DFT results

formula & symmetry & system & theory & remark & result \\
\hline
cubic Ni (nickel) & Fm$\bar{3}$m & I interstitial migration, ferromagnetic, at rest I takes a site of Ni and pushes that atom out, under 1 bar of I2, as if the solution stayed dilute and no compound formed & RPBE + harmonic transition-state theory & not checked against measurements; the lowest interstitial has a host atom off its site, which may take a high barrier to reach; in the undisturbed crystal it would dissolve less, bind to vacancies more strongly and perhaps move faster; the small cell strains the interstitial, raising its energy; the small cell strains the saddle, raising its energy & log10 P (permeability in atoms/m/s, T = 100 °C) -83.5; log10 P (permeability in atoms/m/s, T = 400 °C) -38.3; log10 P (permeability in atoms/m/s, T = 800 °C) -17.3 \\
trigonal Ta$_{2}$C (tantalum hemicarbide) & P$\bar{3}$m1 & Cl interstitial migration, Cl replacing C at rest, the C atom expelled, fastest in-plane direction of (001), under 1 bar of Cl$_{2}$ gas, ideal dilute solution, no compound phase & r²SCAN+rVV10 + harmonic transition-state theory on rescaled r²SCAN geometries and vibrations & not checked against measurements; the lowest interstitial has a host atom off its site, which may take a high barrier to reach; in the undisturbed crystal it would dissolve less, bind to vacancies more strongly and perhaps move faster; one saddle of the network is mostly a move of host atoms, with an assumed prefactor; one hop wasn't confirmed by a DFT saddle, so a barrier may be higher; reaching this path from the most stable site may cost more & log10 P (permeability in atoms/m/s, T = 100 °C) -76.6; log10 P (permeability in atoms/m/s, T = 400 °C) -34.9; log10 P (permeability in atoms/m/s, T = 800 °C) -15.5 \\
cubic TiRu & Pm$\bar{3}$m & F interstitial migration, in 1 bar HF + 1 bar H$_{2}$, dilute limit assumed, compound phases excluded & r²SCAN + harmonic transition-state theory & not checked against measurements & log10 P (permeability in atoms/m/s, T = 100 °C) -37.0; log10 P (permeability in atoms/m/s, T = 400 °C) -12.7; log10 P (permeability in atoms/m/s, T = 800 °C) -1.4 \\
Pd & Fm-3m & P migration by the interstitial mechanism, under 1 bar each of PH3 and H2, as if the solution stayed dilute and no compound formed & PBEsol + harmonic transition-state theory on rescaled r²SCAN geometries and vibrations & not checked against measurements; run without spin, though r2SCAN would give the crystal moments; beyond the dilute limit, so only a formal value & log10 P (permeability in atoms/m/s, T = 100 °C) 19.3; log10 P (permeability in atoms/m/s, T = 400 °C) 21.2; log10 P (permeability in atoms/m/s, T = 800 °C) 22.2 \\
hexagonal AlTi$_{2}$N & P6$_{3}$/mmc & C interstitial migration, resting configuration: C substituting for N, displaced N atom pushed off its site, maximum-diffusivity direction within the (001) plane, P_CH$_{4}$ = P_H$_{2}$ = 1 bar, dilute solution assumed, no compound formed & RPBE + harmonic transition-state theory on rescaled r²SCAN geometries and vibrations & not checked against measurements; the lowest interstitial has a host atom off its site, which may take a high barrier to reach; in the undisturbed crystal it would dissolve less, bind to vacancies more strongly and perhaps move faster; reaching this path from the most stable site may cost more & log10 P (permeability in atoms/m/s, T = 100 °C) -17.7; log10 P (permeability in atoms/m/s, T = 400 °C) 2.4 \\
Ti3SiC2 & P63/mmc & O migration by the interstitial mechanism, at rest O takes a site of C and pushes that atom out, in the fastest direction, within the (001) plane, under 1 bar of O2, as if the solution stayed dilute and no compound formed & PBEsol + harmonic transition-state theory on rescaled r²SCAN geometries and vibrations & not checked against measurements; the lowest interstitial has a host atom off its site, which may take a high barrier to reach; reaching this path from the most stable site may cost more; beyond the dilute limit, so only a formal value & log10 P (permeability in atoms/m/s, T = 100 °C) 35.6; log10 P (permeability in atoms/m/s, T = 400 °C) 27.6; log10 P (permeability in atoms/m/s, T = 800 °C) 24.0 \\
hexagonal Ti (titanium) & P6$_{3}$/mmc & S interstitial migration, along the fastest axis, parallel to the (001) plane, H$_{2}$S and H$_{2}$ partial pressures of 1 bar each, dilute-solution approximation, compound formation neglected & r²SCAN+rVV10 + harmonic transition-state theory on rescaled r²SCAN geometries and vibrations & not checked against measurements; beyond the dilute limit, so only a formal value & log10 P (permeability in atoms/m/s, T = 100 °C) 31.8; log10 P (permeability in atoms/m/s, T = 400 °C) 26.6; log10 P (permeability in atoms/m/s, T = 800 °C) 24.3 \\
TiC & Fm-3m & I migration by the interstitial mechanism, at rest I takes a site of C and pushes that atom out, under 1 bar each of HI and H2, as if the solution stayed dilute and no compound formed & RPBE + harmonic transition-state theory on rescaled r²SCAN geometries and vibrations & not checked against measurements; the small cell strains the interstitial, raising its energy; the small cell strains the saddle, raising its energy; a lower path may have been missed & log10 P (permeability in atoms/m/s, T = 100 °C) -177.5; log10 P (permeability in atoms/m/s, T = 400 °C) -90.4; log10 P (permeability in atoms/m/s, T = 800 °C) -50.0 \\
cubic AlIr & Pm$\bar{3}$m & I interstitial migration, in 1 bar HI + 1 bar H$_{2}$, dilute limit assumed, compound phases excluded & r²SCAN + harmonic transition-state theory & not checked against measurements; the real crystal is probably full of vacancies, unlike this ideal one; the small cell strains the interstitial, raising its energy; the small cell strains the saddle, raising its energy & log10 P (permeability in atoms/m/s, T = 100 °C) -195.8; log10 P (permeability in atoms/m/s, T = 400 °C) -101.0; log10 P (permeability in atoms/m/s, T = 800 °C) -56.9 \\
Ni3Si & Pm-3m & Br migration by the interstitial mechanism, at rest Br takes a site of Si and pushes that atom out, under 1 bar each of HBr and H2, as if the solution stayed dilute and no compound formed & r²SCAN + harmonic transition-state theory & not checked against measurements; the small cell strains the interstitial, raising its energy; the small cell strains the saddle, raising its energy; one saddle of the network is mostly a move of host atoms, with an assumed prefactor; reaching this path from the most stable site may cost more & log10 P (permeability in atoms/m/s, T = 100 °C) -105.2; log10 P (permeability in atoms/m/s, T = 400 °C) -50.7; log10 P (permeability in atoms/m/s, T = 800 °C) -25.4 \\
orthorhombic TiSi$_{2}$ (titanium disilicide) & Fddd & I interstitial migration, in its equilibrium configuration I kicks out a host Si and occupies its site, along the fastest diffusion direction [001] (a shortest, c longest), HI and H$_{2}$ partial pressures of 1 bar each, assuming a dilute solution and no compound formation & RPBE + harmonic transition-state theory on rescaled r²SCAN geometries and vibrations & not checked against measurements; the small cell strains the interstitial, raising its energy; the small cell strains the saddle, raising its energy; one saddle of the network is mostly a move of host atoms, with an assumed prefactor; one hop wasn't confirmed by a DFT saddle, so a barrier may be higher & log10 P (permeability in atoms/m/s, T = 100 °C) -89.3; log10 P (permeability in atoms/m/s, T = 400 °C) -42.0; log10 P (permeability in atoms/m/s, T = 800 °C) -20.0 \\
PtAl2 & Fm-3m & Cl migration by the interstitial mechanism, at rest Cl takes a site of Pt and pushes that atom out, under 1 bar of Cl2, as if the solution stayed dilute and no compound formed & r²SCAN + harmonic transition-state theory & not checked against measurements; the lowest interstitial has a host atom off its site, which may take a high barrier to reach; in the undisturbed crystal it would dissolve less, bind to vacancies much more strongly and perhaps move faster; an unconverged hop may be higher; reaching this path from the most stable site may cost more & log10 P (permeability in atoms/m/s, T = 100 °C) -17.9; log10 P (permeability in atoms/m/s, T = 400 °C) -1.7; log10 P (permeability in atoms/m/s, T = 800 °C) 5.8 \\
cubic RhAl (rhodium aluminide) & Pm$\bar{3}$m & S interstitial migration, in 1 bar H$_{2}$S + 1 bar H$_{2}$, dilute limit assumed, compound phases excluded & RPBE + harmonic transition-state theory on rescaled r²SCAN geometries and vibrations & not checked against measurements; the small cell strains the interstitial, raising its energy; the small cell strains the saddle, raising its energy & log10 P (permeability in atoms/m/s, T = 100 °C) -61.2; log10 P (permeability in atoms/m/s, T = 400 °C) -25.1; log10 P (permeability in atoms/m/s, T = 800 °C) -8.2 \\
tetragonal IrO$_{2}$ (iridium oxide) & P4$_{2}$/mnm & C interstitial migration, in its stable configuration C displaces O and occupies its site, along [001], where diffusion is fastest, CH$_{4}$ and H$_{2}$ partial pressures of 1 bar each, dilute limit assumed, compound formation neglected & r²SCAN + harmonic transition-state theory & not checked against measurements & log10 P (permeability in atoms/m/s, T = 100 °C) -62.0; log10 P (permeability in atoms/m/s, T = 400 °C) -22.1; log10 P (permeability in atoms/m/s, T = 800 °C) -3.4 \\